Computed values

| Formula | Space group | Functional | Elastic stiffness constant C$_{44}$ [GPa] | Elastic stiffness constant C$_{55}$ [GPa] | Elastic stiffness constant C$_{66}$ [GPa] |
|---|---|---|---|---|---|
| Pd$_{3}$Pt$_{3}$Zn$_{2}$ | Pmmm | r2SCAN | 68.7 | 78.5 | 62.0 |